Calculated properties

DFT-r2SCAN predicts that the (010) surface of LiLa(CO3)2 (C2/c) has a surface energy σ of 0.39 J/m².